First-principles data

pristine RuO2(110), ordered monolayer of the amine C4H11N (R-NH2 → RNH2*, R = butyl) | r2SCAN+rVV10 on rev-vdW-DF2 geometries (remark: this kind of calculation missed its lab check; r2SCAN+rVV10's magnetism here may be an artefact; at one density or more, without spin, though the layer may be magnetic) | packing density with the lowest energy per molecule (out of 2.55, 3.4 and 5.1) 2.55 molecules/nm²
pristine (0001) facet of Ru, ordered monolayer of the carboxylic acid C7H5F9O2 (R-COOH → RCOO* + ½ H2, R = 1H,1H,2H,2H-perfluorohexyl) | r2SCAN+rVV10 on rev-vdW-DF2 geometries (remark: this kind of calculation missed its lab check) | packing density with the lowest energy per molecule (out of 2.27, 2.65 and 3.17) 3.17 molecules/nm²
pristine NiAl(110), ordered monolayer of the phosphonic acid C11H23O3P (R-PO(OH)2 → RPO3H* + ½ H2, R = undec-10-enyl) | r2SCAN+rVV10 on rev-vdW-DF2 geometries (remark: this kind of calculation missed its lab check) | packing density with the lowest energy per molecule (out of 3.46 and 4.33) 4.33 molecules/nm²
pristine (111) facet of Ir, ordered monolayer of the phosphonic acid C18H39O3P (R-PO(OH)2 → RPO3* + H2, R = octadecyl) | rev-vdW-DF2 (remark: this kind of calculation missed its lab check) | packing density with the lowest energy per molecule (out of 3.93, 4.49 and 5.24) 4.49 molecules/nm²
pristine AlN(10-10), ordered monolayer of the carboxylic acid C13H23F3O2 (R-COOH → RCOO* + H*, R = 12,12,12-trifluorododecyl, H* on a surface anion) | optB88-vdW on rev-vdW-DF2 geometries (remark: this kind of calculation missed its lab check) | packing density with the lowest energy per molecule (out of 2.59, 3.24 and 4.32) 3.24 molecules/nm²
clean monoclinic ZrO2(001), ordered monolayer of the phosphonic acid C12H27O3P (R-PO(OH)2 → RPO3H* + H*, R = dodecyl, H* on a surface anion) | r2SCAN+rVV10 on rev-vdW-DF2 geometries (remark: this kind of calculation missed its lab check; at one density or more, includes a rearrangement of the surface; at one density or more, protons moved, so the layer isn't quite the equation's product) | packing density with the lowest energy per molecule (out of 2.48 and 3.73) 2.48 molecules/nm²
pristine (111) facet of Rh, ordered monolayer of the phosphonic acid C10H6F17O3P (R-PO(OH)2 → RPO3H* + ½ H2, R = 1H,1H,2H,2H-perfluorodecyl) | rev-vdW-DF2 (remark: this kind of calculation missed its lab check) | packing density with the lowest energy per molecule (out of 2.3, 2.68 and 3.22) 3.22 molecules/nm²
pristine (111) facet of Pt, ordered monolayer of the phosphonic acid C11H25O4P (R-PO(OH)2 → RPO3H* + ½ H2, R = 11-hydroxyundecyl) | rev-vdW-DF2 (remark: this kind of calculation missed its lab check; at one density or more, includes a rearrangement of the surface) | packing density with the lowest energy per molecule (out of 3.75, 4.28 and 5) 3.75 molecules/nm²
pristine (111) facet of Al, ordered monolayer of the sulfonic acid C6H6O3S (R-SO3H → RSO3* + ½ H2, R = phenyl) | BEEF-vdW on rev-vdW-DF2 geometries (remark: this kind of calculation missed its lab check) | packing density with the lowest energy per molecule (out of 3.63, 4.15 and 4.84) 3.63 molecules/nm²
pristine GaN(10-10), ordered monolayer of the phosphonic acid C6H6F9O3P (R-PO(OH)2 → RPO3H* + H*, R = 1H,1H,2H,2H-perfluorohexyl, H* on a surface anion) | r2SCAN+rVV10 on rev-vdW-DF2 geometries (remark: this kind of calculation missed its lab check; at one density or more, protons moved, so the layer isn't quite the equation's product) | packing density with the lowest energy per molecule (out of 2.03, 2.43 and 3.04) 2.03 molecules/nm²
pristine TiN(100), ordered monolayer of the sulfonic acid C10H5F17O3S (R-SO3H → RSO3* + ½ H2, R = 1H,1H,2H,2H-perfluorodecyl) | rev-vdW-DF2 (remark: this kind of calculation missed its lab check) | packing density with the lowest energy per molecule (out of 2.8, 3.2 and 3.74) 2.80 molecules/nm²
bare Au(111), ordered monolayer of the phosphonic acid C11H25O3P (R-PO(OH)2 → RPO3H* + ½ H2, R = undecyl) | r2SCAN+rVV10 on rev-vdW-DF2 geometries (remark: this kind of calculation missed its lab check; without the herringbone reconstruction) | packing density with the lowest energy per molecule (out of 3.43, 3.92 and 4.58) 4.58 molecules/nm²
bare Ti(0001), ordered monolayer of the carboxylic acid C13H26O2 (R-COOH → RCOO* + ½ H2, R = dodecyl) | r2SCAN+rVV10 on rev-vdW-DF2 geometries (remark: this kind of calculation missed its lab check; r2SCAN+rVV10's magnetism here may be an artefact; at one density or more, a carboxylate has bent over, and binds through its carbon too; at one density or more, without spin, though the layer may be magnetic) | packing density with the lowest energy per molecule (out of 3.85, 4.49 and 5.39) 4.49 molecules/nm²
bare tetragonal SrTiO3(001), SrO-ended, ordered monolayer of the phosphonic acid C8H19O3P (R-PO(OH)2 → RPO3H* + H*, R = octyl, H* on a surface anion) | BEEF-vdW on rev-vdW-DF2 geometries (remark: this kind of calculation missed its lab check; at one density or more, protons moved, so the layer isn't quite the equation's product; at one density or more, includes a rearrangement of the surface) | packing density with the lowest energy per molecule (out of 2.2, 3.3 and 4.95) 2.20 molecules/nm²
bare rutile SnO2(110), ordered monolayer of the phosphonic acid C11H25O3P (R-PO(OH)2 → RPO3H* + H*, R = undecyl, H* on a surface anion) | optB88-vdW on rev-vdW-DF2 geometries (remark: this kind of calculation missed its lab check; sensitive to the slab's thickness; at one density or more, not every molecule is bonded to the surface; at one density or more, a proton has passed between the heads, so the equation gives their average form; at one density or more, protons moved, so the layer isn't quite the equation's product) | packing density with the lowest energy per molecule (out of 2.33, 3.11 and 4.66) 2.33 molecules/nm²
unpassivated (10-10) face of wurtzite ZnO, ordered monolayer of the thiol C6H6S (R-SH → RS* + H*, R = phenyl, H* on a surface anion) | r2SCAN+rVV10 on rev-vdW-DF2 geometries (remark: this kind of calculation missed its lab check) | packing density with the lowest energy per molecule (out of 2.39, 2.98 and 3.98) 2.39 molecules/nm²
bare anatase TiO2(101), ordered monolayer of the carboxylic acid C9H18O2 (R-COOH → RCOO* + H*, R = octyl, H* on a surface anion) | optB88-vdW on rev-vdW-DF2 geometries (remark: this kind of calculation missed its lab check) | packing density with the lowest energy per molecule (out of 2.58, 3.45 and 5.17) 3.45 molecules/nm²
bare CoSi2(111), ending in a Si-Co-Si trilayer, ordered monolayer of the carboxylic acid C11H5F17O2 (R-COOH → RCOO* + ½ H2, R = 1H,1H,2H,2H-perfluorodecyl) | rev-vdW-DF2 (remark: this kind of calculation missed its lab check) | packing density with the lowest energy per molecule (out of 2.34, 2.73 and 3.28) 3.28 molecules/nm²
H-capped diamond(111), each top C atom bonded to exactly one H, ordered monolayer of the alkene C10H20 (C-H* + R-CH=CH2 → C-CH2CH2R*, R = octyl) | r2SCAN+rVV10 on rev-vdW-DF2 geometries (remark: this kind of calculation missed its lab check) | packing density with the lowest energy per molecule (out of 3.65, 4.56 and 5.21) 4.56 molecules/nm²
clean rutile GeO2 (110) surface, ordered monolayer of the alcohol C10H5F17O (R-OH → RO* + H*, R = 1H,1H,2H,2H-perfluorodecyl, H* on a surface anion) | rev-vdW-DF2 (remark: this kind of calculation missed its lab check; sensitive to the slab's thickness; at one density or more, protons moved, so the layer isn't quite the equation's product) | packing density with the lowest energy per molecule (out of 2.24, 2.8 and 3.74) 2.24 molecules/nm²
pristine (0001) face of the α polymorph of Al2O3, ordered monolayer of the carboxylic acid C7HF5O2 (R-COOH → RCOO* + H*, R = pentafluorophenyl, H* on a surface anion) | r2SCAN+rVV10 on rev-vdW-DF2 geometries (remark: this kind of calculation missed its lab check; at one density or more, a surface atom has sunk, which raises the work function, and another form may be as low) | packing density with the lowest energy per molecule (out of 2.04, 2.56 and 3.41) 2.04 molecules/nm²
pristine MgO(100), ordered monolayer of the thiol C8H18S (R-SH → RS* + H*, R = octyl, H* on a surface anion) | r2SCAN+rVV10 on rev-vdW-DF2 geometries (remark: this kind of calculation missed its lab check; at one density or more, protons moved, so the layer isn't quite the equation's product) | packing density with the lowest energy per molecule (out of 3.25, 3.79 and 4.55) 4.55 molecules/nm²
clean monoclinic WO3(001), ordered monolayer of the phosphonic acid C6H2F5O3P (R-PO(OH)2 → RPO3H* + H*, R = pentafluorophenyl, H* on a surface anion) | r2SCAN+rVV10 on rev-vdW-DF2 geometries (remark: this kind of calculation missed its lab check; at one density or more, protons moved, so the layer isn't quite the equation's product) | packing density with the lowest energy per molecule (out of 1.84 and 3.69) 3.69 molecules/nm²
bare Mo(110), ordered monolayer of the alcohol C4H10O (R-OH → RO* + ½ H2, R = butyl) | rev-vdW-DF2 (remark: this kind of calculation missed its lab check) | packing density with the lowest energy per molecule (out of 3.58, 4.09 and 4.77) 3.58 molecules/nm²
clean β-Mo2N-structure W2N(001), tetragonal phase, ordered monolayer of the carboxylic acid C19H38O2 (R-COOH → RCOO* + ½ H2, R = octadecyl) | BEEF-vdW on rev-vdW-DF2 geometries (remark: this kind of calculation missed its lab check) | packing density with the lowest energy per molecule (out of 3.64 and 5.46) 3.64 molecules/nm²
bare WC(0001), ending in W, ordered monolayer of the phosphonic acid C18H39O3P (R-PO(OH)2 → RPO3H* + ½ H2, R = octadecyl) | BEEF-vdW on rev-vdW-DF2 geometries (remark: this kind of calculation missed its lab check) | packing density with the lowest energy per molecule (out of 3.42, 3.9 and 4.55) 4.55 molecules/nm²
clean monoclinic HfO2(001), ordered monolayer of the phosphonic acid C6H2F5O3P (R-PO(OH)2 → RPO3H* + H*, R = pentafluorophenyl, H* on a surface anion) | BEEF-vdW on rev-vdW-DF2 geometries (remark: this kind of calculation missed its lab check; at one density or more, protons moved, so the layer isn't quite the equation's product; at one density or more, includes a rearrangement of the surface; at one density or more, the reference surface relaxed to a lower form) | packing density with the lowest energy per molecule (out of 1.9, 2.53 and 3.79) 1.90 molecules/nm²
pristine (111) facet of Cu, ordered monolayer of the carboxylic acid C8H8O2 (R-COOH → RCOO* + ½ H2, R = benzyl) | BEEF-vdW on rev-vdW-DF2 geometries (remark: this kind of calculation missed its lab check) | packing density with the lowest energy per molecule (out of 3.64, 4.55 and 5.21) 4.55 molecules/nm²
4H-polytype SiC(0001) with every topmost Si atom bearing one OH, ordered monolayer of the silanetriol C7H10O3Si (O-H* + R-Si(OH)3 → O-Si(OH)2R* + H2O, R = benzyl) | optB88-vdW on rev-vdW-DF2 geometries (remark: this kind of calculation missed its lab check; on the hexagonally stacked one of this polytype's two terraces; the silanes aren't cross-linked) | packing density with the lowest energy per molecule (out of 3.49, 4.07 and 4.88) 3.49 molecules/nm²
bare Nb(110), ordered monolayer of the carboxylic acid C19H38O2 (R-COOH → RCOO* + ½ H2, R = octadecyl) | optB88-vdW on rev-vdW-DF2 geometries (remark: this kind of calculation missed its lab check; at one density or more, a carboxylate has bent over, and binds through its carbon too) | packing density with the lowest energy per molecule (out of 3.72, 4.34 and 5.21) 3.72 molecules/nm²
pristine ZrN(100), ordered monolayer of the carboxylic acid C5H10O2 (R-COOH → RCOO* + ½ H2, R = butyl) | rev-vdW-DF2 (remark: this kind of calculation missed its lab check) | packing density with the lowest energy per molecule (out of 3.18, 3.82 and 4.77) 3.18 molecules/nm²
pristine (111) facet of Ag, ordered monolayer of the thiol C6HF5S (R-SH → RS* + ½ H2, R = pentafluorophenyl) | rev-vdW-DF2 (remark: this kind of calculation missed its lab check; without the metal adatoms that real thiolates bind) | packing density with the lowest energy per molecule (out of 2.78, 3.47 and 3.97) 2.78 molecules/nm²